DD-RSH-CAM run on zircon-type ZrSiO4, Er substituting for Zr (remark: a lower state may be missing; a charge may not be stable; this method missed its lab check; 4f levels left out) finished: transition level above valence band (0/-1) = 1.43 eV, transition level below conduction band (0/-1) = 6.55 eV